First-principles data

r2SCAN predicts that rhombohedral EuSn(BO3)2 (R-3) has a dominant facet family's share of the equilibrium crystal shape (ECS) area of 58 %.
r2SCAN predicts that monoclinic TiV5C6 (C2/m) (remark: 100% if the elements aren't told apart) has a dominant facet family's share of the equilibrium crystal shape (ECS) area of 67 %.
r2SCAN predicts that triclinic Cs2Hg3C22 (P-1) (remark: with most of the surface rearranged) has a dominant facet family's share of the equilibrium crystal shape (ECS) area of 79 %.
r2SCAN+rVV10 gives orthorhombic Cs5Th10Ga24 (Pmm2) a dominant facet family's share of the equilibrium crystal shape (ECS) area of 86 % and an elongation of the equilibrium crystal habit of 1.02.
r2SCAN gives monoclinic AgAl2O4 (P2_1/m) a dominant facet family's share of the equilibrium crystal shape (ECS) area of 68 % and an elongation of the equilibrium crystal habit of 1.02.
r2SCAN+U predicts that triclinic ordered Cs0.5Li0.5Ni6SbO9 (P1) has a dominant facet family's share of the equilibrium crystal shape (ECS) area of 66 %.
r2SCAN predicts that ilmenite-type TiSnO3 (R-3) has a dominant facet family's share of the equilibrium crystal shape (ECS) area of 90 % and an elongation of the equilibrium crystal habit of 1.
r2SCAN gives orthorhombic Ti16N19 (Fmmm) a dominant facet family's share of the equilibrium crystal shape (ECS) area of 91 %, a flatness of the Wulff construction of 19.70, an elongation of the equilibrium crystal habit of 1.19 and a sphericity of the equilibrium crystal shape of 0.29.